Computed values

1. Rb2PbCd2Se4 (C2/m), at 6 GPa: M05 calculated band gap 2.85 eV
2. Sr4Ga6O12S (I-43m): DFT (PBEsol) calculated band gap 2.57 eV
3. Nb2Ru3Mo4 (P-3m1): r2SCAN meta-GGA calculated band gap 0.00 eV
4. Ta3Nb2C5 (Immm), +2.25% biaxial strain in the (010) plane, other dimensions held: r2SCAN meta-GGA calculated band gap 0.00 eV
5. SrSc2S4 (I422), cell parameters taken from SrAl2S4: HSE06 hybrid DFT calculated band gap 2.53 eV
6. C14H8N2 (P2_1), at 1.5 gigapascals: HSE06+D3(BJ) (remark: doubtful: the cell isn't fully relaxed) calculated band gap 3.21 eV
7. Be3Zn3S4Te2 (P3m1), biaxially strained by +1.5% in the (0001) plane: r2SCANh calculated band gap 2.41 eV
8. C6H4FNO2 (P-1), at 1.5 GPa: HSE06+D3 calculated band gap 4.71 eV